Task: estimate the DFT (PBE) result for the (010) surface of ZrPtSi [Pnma] (5.9 Å thick film).
Answer: mean distance to the nearest neighbour 2.551 Å, distance between the film's outermost nuclei 4.226 Å and shortest distance between two atoms 2.370 Å

Task: estimate the DFT-LDA result for the (101) surface of Re2B [I4/mcm] (8.7 Å thick film).
Answer: mean distance to the nearest neighbour 2.259 Å, distance between the film's outermost nuclei 7.157 Å and shortest distance between two atoms 2.183 Å

Task: estimate the DFT (PBEsol) result for the (110) surface of Heusler TiRu2Al [Fm-3m] (12.8 Å film).
Answer: mean distance to the nearest neighbour 2.556 Å, distance between the film's outermost nuclei 10.71 Å and shortest distance between two atoms 2.502 Å

Q: What does DFT (PBEsol) give for the (100) surface of RuNbO4 [Cmmm] (13.0 Å thick film)?
A: The mean distance to the nearest neighbour is 1.942 Å, the distance between the film's outermost nuclei is 12.30 Å and the shortest distance between two atoms is 1.817 Å.

Q: What does DFT (PBEsol) give for a (11-20) film of ThPb (about 9 Å thick, with Ge for the outermost Pb)?
A: The mean distance to the nearest neighbour is 3.148 Å, the height between the outermost atoms is 6.465 Å and the distance from a replaced site to the nearest atom of the rest of the film is 2.999 Å.

Task: estimate the PBE+D3(BJ) result for a sheet of NbSn3S8 [P-3m1] (1 layer thick).
Answer: mean distance to the nearest neighbour 2.529 Å, height between the outermost atoms 2.985 Å and lattice constant a 7.303 Å

Q: What does DFT (PBE) give for the (110) surface of NiFe [P4/nmm] (7.0 Å thick film)?
A: The mean distance to the nearest neighbour is 2.462 Å, the distance between the film's outermost nuclei is 5.295 Å and the shortest distance between two atoms is 2.443 Å.

Task: estimate the DFT (PBEsol) result for the (11-20) surface of InGaN2 [P3m1] (5.0 Å thick film).
Answer: mean distance to the nearest neighbour 1.939 Å, distance between the film's outermost nuclei 3.615 Å and shortest distance between two atoms 1.846 Å